DFT results

compound  space group  system  functional  remark  result
AlCOY  P6_3mc  -  a calculation of effective masses (r²SCAN on HSE06's structure, without spin-orbit coupling)  -  abs(Ec↑ − Ec↓) 0.00 eV; vertical energy gap from the conduction band edge to the next band up 0.37 eV; minimum splitting between the top two valence bands near the VBM 0.00 eV; hole effective mass in the lightest direction 0.72 m_0; maximum eigenvalue of the hole effective-mass tensor 3.37 m_0; splitting between the spin-up and spin-down valence band maxima 0.00 eV
S6Sb3Y (20-1)  P2_1/m  -  r²SCAN+rVV10  perhaps lowered by a distortion  E_surf 0.33 J m-2
ZnSnN2  P3m1  temperature: 300  Boltzmann equation in r²SCAN  -  r2SCAN direction-averaged lattice thermal conductivity κL at 300 K 7.6 W/(m·K); lattice thermal conductivity along the least conductive direction at 300 K (BTE, r2SCAN) 7.37 W/(m·K); max-to-min anisotropy ratio of the phonon thermal conductivity at 300 K from r²SCAN BTE calculations 1.11; mean fractional phonon linewidth at T = 300 K from r²SCAN Boltzmann transport calculations 4.99 %; coherence fraction κC/(κP + κC) at 300 K from r2SCAN BTE calculations 3.79 %
gallium titanium nitride (GaTi4N3)  P6_3/mmc  (10-10) surface plane  r2SCAN  -  work function Φ 3.36 eV